[HSE06 on r2SCAN+rVV10 geometries] a free-standing (001) film of 6 cation layers cut from polar orthorhombic (Pca21) HfO2, polar axis c, with 1 × (O replaced by 2 F) on each face per 26 Å² cell, faces named by its polarization as cut (remark: not checked against measurements): energy of the uncleaved crystal above the bulk monoclinic phase (space group P21/c) = 72.4 meV per cation
[one-shot HSE06 on r2SCAN+rVV10 orbitals and geometries] isolated slab with 8 metal-atom layers built from bulk P42/nmc ZrO₂ in the (100) orientation, both surfaces with 1 × (2 F in place of one O) per 37 Å² cell each, indexed to a 3.6 Å × 3.6 Å × 5.2 Å cell (remark: not checked against measurements): energy of the uncleaved crystal above the bulk monoclinic phase (space group P21/c) = 96.6 meV per cation
[r2SCAN on r2SCAN+rVV10 geometries] slab model of the orthorhombic Pca21 Hf₀.₅Zr₀.₅O₂ (001) surface (free-standing, 6 cation layers), polarization along c, alternating Hf and Zr planes, 1×2 supercell, 1 O²⁻ moved from the negative to the positive surface per 53 Å² cell (remark: not checked against measurements): energy of the uncleaved crystal above the bulk monoclinic phase (space group P21/c) = 55.3 meV per cation